When gaseous HfOF2 (name: difluorooxohafnium) is calculated with G0W0@ωB97X-D3(BJ)//ωB97X-D3(BJ) (remark: not checked against measurements), the vertical ionization energy from occupied level 7 (counted from the HOMO, degenerate levels as one) is 15.9 eV, the vertical ionization energy from occupied level 8 (counted from the HOMO, degenerate levels as one) is 26.6 eV and the vertical ionization energy from occupied level 9 (counted from the HOMO, degenerate levels as one) is 35.7 eV.

When gaseous GeMe3(CF3) (name: trimethyl(trifluoromethyl)germane) is calculated with G0W0@ωB97X-D3(BJ)//ωB97X-D3(BJ), the vertical ionization energy from occupied level 7 (counted from the HOMO, degenerate levels as one) is 14.8 eV, the vertical ionization energy from occupied level 8 (counted from the HOMO, degenerate levels as one) is 15.2 eV, the vertical ionization energy from occupied level 9 (counted from the HOMO, degenerate levels as one) is 16.2 eV, the vertical ionization energy from occupied level 10 (counted from the HOMO, degenerate levels as one) is 16.3 eV, the vertical ionization energy from occupied level 11 (counted from the HOMO, degenerate levels as one) is 19.2 eV and the vertical ionization energy from occupied level 12 (counted from the HOMO, degenerate levels as one) is 19.4 eV.